compound; space group; functional; result; observed
SrGe4O9; P321; r2SCAN; "orientation-averaged linear CTE (100 K) 3.3 ppm/°C; orientation-averaged linear CTE (200 K) 4.9 ppm/°C; orientation-averaged linear CTE (300 K) 6.1 ppm/°C; orientation-averaged linear CTE (400 K) 6.8 ppm/°C; orientation-averaged linear CTE (500 K) 7.2 ppm/°C; orientation-averaged linear CTE (700 K) 7.6 ppm/°C"; -
WMoSe4; P-6m2, hexagonal; r²SCAN+rVV10; "orientation-averaged linear CTE (1000 K) 8.0 ppm/°C; orientation-averaged linear CTE (1300 K) 8.1 ppm/°C"; -
LaNiSn2; Cmcm, orthorhombic; r2SCAN; "orientation-averaged linear CTE (100 K) 9.1 ppm/°C; orientation-averaged linear CTE (200 K) 11.4 ppm/°C; orientation-averaged linear CTE (300 K) 11.9 ppm/°C; orientation-averaged linear CTE (400 K) 12.2 ppm/°C; orientation-averaged linear CTE (500 K) 12.3 ppm/°C; orientation-averaged linear CTE (700 K) 12.4 ppm/°C"; -
beta-W; -; r2SCAN; "orientation-averaged linear CTE (1000 K) 4.5 ppm/°C; orientation-averaged linear CTE (1300 K) 4.5 ppm/°C"; -
B2 VRu; Pm-3m, cubic; r2SCAN; "orientation-averaged linear CTE (1000 K) 8.2 ppm/°C; orientation-averaged linear CTE (1300 K) 8.2 ppm/°C"; -
zinc-blende BN; -; r2SCAN; "orientation-averaged linear CTE (200 K) 0.6 ppm/°C; orientation-averaged linear CTE (300 K) 1.8 ppm/°C; orientation-averaged linear CTE (400 K) 2.9 ppm/°C; orientation-averaged linear CTE (500 K) 3.7 ppm/°C; orientation-averaged linear CTE (700 K) 4.7 ppm/°C; orientation-averaged linear CTE (1000 K) 5.4 ppm/°C"; linear thermal expansion coefficient = 3.5 10⁻⁶/K (zincblende, 273 to 673 K)
Ta3B2; P4/mbm; r2SCAN; "orientation-averaged linear CTE (100 K) 2.3 ppm/°C; orientation-averaged linear CTE (200 K) 4.0 ppm/°C; orientation-averaged linear CTE (300 K) 5.0 ppm/°C; orientation-averaged linear CTE (400 K) 5.5 ppm/°C; orientation-averaged linear CTE (500 K) 5.8 ppm/°C; orientation-averaged linear CTE (700 K) 6.0 ppm/°C"; -
GaNbO4; C2/m, monoclinic; r2SCAN; orientation-averaged linear CTE (1300 K) 5.7 ppm/°C; -
HfZrO4; Cmmm, orthorhombic; r2SCAN; "orientation-averaged linear CTE (200 K) 2.1 ppm/°C; orientation-averaged linear CTE (300 K) 3.2 ppm/°C; orientation-averaged linear CTE (400 K) 3.8 ppm/°C; orientation-averaged linear CTE (500 K) 4.1 ppm/°C; orientation-averaged linear CTE (700 K) 4.5 ppm/°C; orientation-averaged linear CTE (1000 K) 4.7 ppm/°C"; -
RbCuO; I4/mmm, tetragonal; r2SCAN; "orientation-averaged linear CTE (100 K) 14.9 ppm/°C; orientation-averaged linear CTE (200 K) 18.3 ppm/°C; orientation-averaged linear CTE (300 K) 19.5 ppm/°C; orientation-averaged linear CTE (400 K) 20.0 ppm/°C; orientation-averaged linear CTE (500 K) 20.0 ppm/°C; orientation-averaged linear CTE (700 K) 21.0 ppm/°C"; -
Ga4As3N; P-43m, cubic; r2SCAN; "orientation-averaged linear CTE (1000 K) 8.4 ppm/°C; orientation-averaged linear CTE (1300 K) 8.5 ppm/°C"; -
CuMoO4; P-1; r2SCAN; "orientation-averaged linear CTE (100 K) 9.8 ppm/°C; orientation-averaged linear CTE (200 K) 13.1 ppm/°C; orientation-averaged linear CTE (300 K) 14.2 ppm/°C; orientation-averaged linear CTE (400 K) 14.7 ppm/°C; orientation-averaged linear CTE (500 K) 14.9 ppm/°C"; -
CdSiP2; I-42d; r2SCAN; "orientation-averaged linear CTE (1000 K) 6.4 ppm/°C; orientation-averaged linear CTE (1300 K) 6.4 ppm/°C"; -
CaGe(PO4)2; C2/c, monoclinic; r2SCAN; orientation-averaged linear CTE (1000 K) 12.1 ppm/°C; -
Lu3Al5O12 garnet; -; r2SCAN; "orientation-averaged linear CTE (1000 K) 8.8 ppm/°C; orientation-averaged linear CTE (1300 K) 8.9 ppm/°C"; -
Ga8SbAs7; F-43m, cubic; r2SCAN; "orientation-averaged linear CTE (100 K) 3.2 ppm/°C; orientation-averaged linear CTE (200 K) 6.0 ppm/°C; orientation-averaged linear CTE (300 K) 6.7 ppm/°C; orientation-averaged linear CTE (400 K) 7.0 ppm/°C; orientation-averaged linear CTE (500 K) 7.2 ppm/°C; orientation-averaged linear CTE (700 K) 7.3 ppm/°C"; -
hexagonal WC; P-6m2; r2SCAN; "orientation-averaged linear CTE (1000 K) 5.0 ppm/°C; orientation-averaged linear CTE (1300 K) 5.1 ppm/°C"; -
FeIr3; Pm-3m, cubic; r2SCAN; "orientation-averaged linear CTE (1000 K) 8.9 ppm/°C; orientation-averaged linear CTE (1300 K) 9.0 ppm/°C"; -
LaCrOS2; Pnma; r2SCAN; "orientation-averaged linear CTE (100 K) 5.3 ppm/°C; orientation-averaged linear CTE (200 K) 8.6 ppm/°C; orientation-averaged linear CTE (300 K) 9.8 ppm/°C; orientation-averaged linear CTE (400 K) 10.3 ppm/°C; orientation-averaged linear CTE (500 K) 10.5 ppm/°C; orientation-averaged linear CTE (700 K) 10.8 ppm/°C"; -
Ca2CoWO6; P2_1/c, monoclinic; r²SCAN+U; "orientation-averaged linear CTE (100 K) 4.4 ppm/°C; orientation-averaged linear CTE (200 K) 8.0 ppm/°C; orientation-averaged linear CTE (300 K) 9.6 ppm/°C; orientation-averaged linear CTE (400 K) 10.3 ppm/°C; orientation-averaged linear CTE (500 K) 10.7 ppm/°C; orientation-averaged linear CTE (700 K) 11.2 ppm/°C"; -
α-SrSiO3; C2/c, monoclinic; r2SCAN; "orientation-averaged linear CTE (100 K) 6.5 ppm/°C; orientation-averaged linear CTE (200 K) 9.4 ppm/°C; orientation-averaged linear CTE (300 K) 10.5 ppm/°C; orientation-averaged linear CTE (400 K) 11.1 ppm/°C; orientation-averaged linear CTE (500 K) 11.5 ppm/°C; orientation-averaged linear CTE (700 K) 11.9 ppm/°C"; -
Cr5B3; I4/mcm, tetragonal; r2SCAN; "orientation-averaged linear CTE (1000 K) 8.1 ppm/°C; orientation-averaged linear CTE (1300 K) 8.3 ppm/°C"; -
TiRu3O8; Immm, orthorhombic; r2SCAN; "orientation-averaged linear CTE (1000 K) 6.7 ppm/°C; orientation-averaged linear CTE (1300 K) 6.8 ppm/°C"; -
V; Im-3m; r2SCAN; "orientation-averaged linear CTE (100 K) 5.0 ppm/°C; orientation-averaged linear CTE (200 K) 7.7 ppm/°C; orientation-averaged linear CTE (300 K) 8.5 ppm/°C; orientation-averaged linear CTE (400 K) 8.8 ppm/°C; orientation-averaged linear CTE (500 K) 9.1 ppm/°C; orientation-averaged linear CTE (700 K) 9.4 ppm/°C"; linear thermal expansion coefficient = 8 10⁻⁶/K (293 to 373 K)
α-Zn3(BO3)(PO4); -; r2SCAN; "orientation-averaged linear CTE (1000 K) 8.1 ppm/°C; orientation-averaged linear CTE (1300 K) 8.2 ppm/°C"; -
NdIr2B2; Fddd, orthorhombic; r2SCAN; "orientation-averaged linear CTE (100 K) 3.5 ppm/°C; orientation-averaged linear CTE (200 K) 5.0 ppm/°C; orientation-averaged linear CTE (300 K) 5.8 ppm/°C; orientation-averaged linear CTE (400 K) 6.3 ppm/°C; orientation-averaged linear CTE (500 K) 6.6 ppm/°C; orientation-averaged linear CTE (700 K) 6.9 ppm/°C"; -
pyrite-type NiS2; Pa-3, cubic; r2SCAN; "orientation-averaged linear CTE (100 K) 5.9 ppm/°C; orientation-averaged linear CTE (200 K) 10.1 ppm/°C; orientation-averaged linear CTE (300 K) 11.4 ppm/°C; orientation-averaged linear CTE (400 K) 11.9 ppm/°C; orientation-averaged linear CTE (500 K) 12.2 ppm/°C; orientation-averaged linear CTE (700 K) 12.4 ppm/°C"; -
Ti4GeSi3; P2_1/m, monoclinic; r2SCAN; "orientation-averaged linear CTE (1000 K) 10.1 ppm/°C; orientation-averaged linear CTE (1300 K) 10.2 ppm/°C"; -
luzonite-type In3GaAs4; P-43m, cubic; r²SCAN+rVV10; "orientation-averaged linear CTE (100 K) 2.6 ppm/°C; orientation-averaged linear CTE (200 K) 5.0 ppm/°C; orientation-averaged linear CTE (300 K) 5.6 ppm/°C; orientation-averaged linear CTE (400 K) 5.9 ppm/°C; orientation-averaged linear CTE (500 K) 6.0 ppm/°C; orientation-averaged linear CTE (700 K) 6.1 ppm/°C"; -
MgCd3Te4; P-43m; r²SCAN+rVV10; "orientation-averaged linear CTE (100 K) 1.9 ppm/°C; orientation-averaged linear CTE (200 K) 4.2 ppm/°C; orientation-averaged linear CTE (300 K) 4.8 ppm/°C; orientation-averaged linear CTE (400 K) 5.0 ppm/°C; orientation-averaged linear CTE (500 K) 5.1 ppm/°C; orientation-averaged linear CTE (700 K) 5.2 ppm/°C"; -
B1 YN; -; r2SCAN; "orientation-averaged linear CTE (1000 K) 9.7 ppm/°C; orientation-averaged linear CTE (1300 K) 9.8 ppm/°C"; -
stannite Cu2HgSnSe4; -; r2SCAN; "orientation-averaged linear CTE (100 K) 5.9 ppm/°C; orientation-averaged linear CTE (200 K) 8.9 ppm/°C; orientation-averaged linear CTE (300 K) 9.7 ppm/°C; orientation-averaged linear CTE (400 K) 10.0 ppm/°C; orientation-averaged linear CTE (500 K) 10.1 ppm/°C; orientation-averaged linear CTE (700 K) 10.3 ppm/°C"; -